PBEsol run on Sc5Rh2Au (space group Fmmm), neutral Au interstitial, 32-atom cell finished: density of states within about 0.4 eV of the Fermi level = 0.902 states/eV per atom